Computed values

- Cd$_{4}$As$_{2}$S (space group No. 156), (11-20) surface plane, 11.1 Å thick layer: DFT-PBEsol surface energy 0.2 J m-2
- Mn$_{2}$NiAg (space group No. 123), (110) surface plane, 4.1 Å thick layer: DFT-PBE surface energy 1.3 J m-2
- Ta$_{2}$BP (space group No. 166), (11-20) surface plane, 8.3 Å thick layer: SevenNet-0 (machine-learned potential) surface energy 2.4 J m-2
- IrCoGeSi (space group P21), (100) surface, 13.9 Å film: revPBE (remark: doubtful: it includes the strain energy of another functional's geometry) surface energy 1.4 J m-2
- rock salt cadmium selenide, (001) surface plane, 17.2 Å thick layer: PBEsol+D3(BJ) (remark: doubtful: it includes the strain energy of another functional's geometry) surface energy 0.7 J m-2
- Ti$_{3}$CN$_{2}$ (space group No. 164), (10-10) surface plane, 7.9 Å thick layer: SevenNet-0 (machine-learned potential) surface energy 2.8 J m-2
- ZrTi$_{2}$N$_{3}$ (space group No. 71), (001) surface plane, 9.3 Å thick layer: DFT (LDA) (remark: doubtful: it includes the strain energy of another functional's geometry) surface energy 3.1 J m-2
- PtSeTe (space group No. 156), (11-20) surface plane, 3.9 Å thick layer: DFT-PBE (remark: doubtful: it includes the strain energy of another functional's geometry) surface energy 0.7 J m-2
- C40 vanadium disilicide, (0001) surface plane, 10.6 Å thick layer: DFT-PBEsol (remark: doubtful: it includes the strain energy of another functional's geometry) surface energy 2.5 J m-2
- LiGdSe$_{2}$ (space group No. 166), (11-20) surface plane, 4.1 Å thick layer: PET-OMat-S+D3(BJ) (machine-learned potential) surface energy 0.8 J m-2
- CrSi2 (space group P6422), (0001) surface, 8.5 Å film: SevenNet-0 (machine-learned potential) surface energy 1.5 J m-2
- ZnGeN2 (space group P21/c), (010) surface, 6.4 Å film: DFT-PBEsol surface energy 1.4 J m-2